α-AlF3, Ru_Al; DFT-HSE06; zero phonon line (hole capture at charge -1): 6.76 eV; relaxation energy (hole capture at charge -1): 1.24 eV; mean phonon energy (hole capture at charge -1): 84 meV; lower bound on the Huang Rhys factor (hole capture at charge -1): 14.7; classical barrier to nonradiative capture (hole capture at charge -1): 6.14 eV; emission peak if radiative (hole capture at charge -1): 5.52 eV
bare CoSi2(111) slab whose topmost trilayer is Si–Co–Si, surface Co atom (bonded to 7 Si, and to Ga of the adsorbate; 0.6 Å below the adsorbate-free surface's top heavy atom) beside reacted GaEt3 (split into C4H10Ga (on Co and Si) and C2H5 (on Si)), at a coverage of 0.91/nm²; RPBE ΔSCF on r²SCAN+rVV10 geometries (remark: its lab check passed, but had no case like this; other products may be lower); core-level Co 2p3/2 binding-energy shift (relative to the substrate's own line): -0.22 eV
amorphous oxide with a metal composition of In:Ga:Zn = 2:1:3, O atom (bonded to 2 In and 2 Zn; 2.39 Å from the defect) at interstitial H (charge -1; as a hydroxyl; nearest metals Ga at 2.4 Å, Zn at 2.5 Å, Zn at 2.5 Å, In at 2.5 Å and Zn at 2.6 Å); HSE06 on r²SCAN geometries (remark: such values missed their lab check; a learned potential made the glass; it may ionize in a larger cell; metals trap two of the electrons, and in HSE06 such forms are almost never as stable as charge +1; includes a lasting rearrangement of the glass); quadrupole coupling C_Q of ¹⁷O: 3.36 MHz
bare Pt(111), reaction SiMe2(NMe2)2 → C6H17N2Si* + H* (by C-H scission; SiMe2(NMe2)2 = bis(dimethylamino)dimethylsilane), 1.07 nm² cell, gas at 10 Pa; transition-state theory on rev-vdW-DF2//r²SCAN+rVV10 (remark: this method missed its lab check on sticking probabilities; its electronic state is in doubt); Arrhenius activation energy of the reaction from the adsorbed state (250 °C): 0.54 eV; log10 of the rate constant of the reaction from the adsorbed state in s⁻¹ (250 °C): 7.2; log10 of the reverse rate constant in s⁻¹ (250 °C): 4.4; log10 of the reaction probability per collision (250 °C): -0.1
H atom transfer from adsorbed SiH2I to the Si-terminated NbSi2(10-12) surface, leaving SiHI*; harmonic transition-state theory on rev-vdW-DF2 (remark: this method missed its lab check on barriers; further bonds break past the saddle); log10 of the backward rate constant in s⁻¹ (300 °C, per site at unit coverages): 9.7
gaseous HfCl3(NHtBu), name: (tert-butylamido)trichlorohafnium; ωB97X-D3(BJ); Hirshfeld charge on the Hf atom: 0.66 e; least positive Hirshfeld charge on one Cl atom: -0.21 e; most positive Hirshfeld charge on one Cl atom: -0.19 e; Hirshfeld charge on the tert-butylamido ligand: -0.05 e
Ga2O3 (amorphous), Ga atom (bonded to 5 O; 3.67 Å from the defect) at an O vacancy (charge 0; the missing O was bonded to 3 Ga; nearest metals Ga at 1.6 Å, Ga at 1.6 Å, Ga at 1.9 Å, Ga at 3.4 Å and Ga at 3.5 Å); LAK on r²SCAN geometries (remark: such values missed their lab check; a learned potential made the glass); quadrupole coupling C_Q of ⁷¹Ga: -15.2 MHz
Al2O3-on-SiO2 dielectric stack on the (001) surface of silicon, Si dangling bond (backed by three Si) (charge -1; 0.3 Å into the Si from the Si/SiO2 interface at the channel's lower face; nearest its centre are Si at 0.0 Å, Si at 2.4 Å and Si at 2.4 Å) in a stack; PBEsol on HSE06 geometries (remark: atoms' shifts narrowly missed their lab check; one small model of the interface); initial-state Si 2p binding-energy shift caused by the defect (one atom 4.1 Å from the defect's centre): -0.29 eV; initial-state Si 2p binding-energy shift caused by the defect (one atom 4.2 Å from the defect's centre): -0.22 eV
a 6-atom Ag cluster on monolayer MoS2, lowest form found, unreacted with the surface; r²SCAN+rVV10 (remark: this method missed its lab check); binding energy per atom against isolated adatoms (positive if bound): 1.11 eV; energy per atom relative to the bulk metal: 1.19 eV; binding energy per atom against free atoms (positive if bound): 1.98 eV; energy to split into adsorbed clusters of 4 and 2 atoms: 2.22 eV; energy to split into adsorbed clusters of 3 and 3 atoms: 2.35 eV
freestanding anatase (I41/amd) TiO2 (101) slab with 4 cation layers, 2×1 periodicity, 2 × (oxygen exchanged for NH) on each of the two faces per 39 Å² cell; HSE06 on r²SCAN+rVV10 geometries (remark: not checked against measurements; sensitive to the arrangement of H; the k-mesh can miss a band edge); ionisation energy (mean of both faces): 6.79 eV; electron affinity (mean of both faces): 3.35 eV; calculated band gap (counting any surface states): 3.43 eV
beta-N4Si3 (P63/m, hexagonal), P_Si; r²SCAN with HSE06 band edges (remark: an unsure finite-size correction; this method missed its lab check on levels); zero phonon line (hole capture at charge -3): 4.82 eV; relaxation energy (hole capture at charge -3): 1.26 eV; mean phonon energy (hole capture at charge -3): 72 meV; lower bound on the Huang Rhys factor (hole capture at charge -3): 17.5; classical barrier to nonradiative capture (hole capture at charge -3): 2.52 eV; emission width at 300 K (hole capture at charge -3): 0.75 eV
gas-phase dissociation SiCl2(OtBu) → SiCl(OtBu) + Cl; PBE0-D3(BJ)//ωB97X-D3(BJ) (remark: not checked against measurements); bond dissociation energy at 0 K: 2.91 eV